Simulation summary

## tetragonal Si2GeSn in P-4m2, with +2.4% equibiaxial strain applied parallel to (001)
DFT (r2SCAN) results
computed widest band gap in the vicinity of the Fermi level: 0.228 eV
computed highest occupied to lowest unoccupied eigenvalue gap: 0.228 eV

## orthorhombic hafnium molybdenum silicide (HfMoSi) in Pnma
DFT-PBE results
lattice parameter a: 6.956 Å
b lattice parameter: 3.502 Å
cell length c: 8.203 Å
ρ_calc: 10.06 g/cc
average nearest-neighbor distance ⟨dNN⟩: 2.590 Å
minimum distance between any two atoms: 2.515 Å

## orthorhombic strontium zinc oxide (SrZnO2) in Pnma, (001) surface plane, t_film = 16.9 Å
vdW-DF-C09 results
E_vac − E_VBM: 4.99 eV

## trigonal Hf-Nb compound HfNb2 in P-3m1
r2SCAN+rVV10 results
remark: doubtful: it includes the strain energy of another functional's geometry
formation energy: 0.09 eV per atom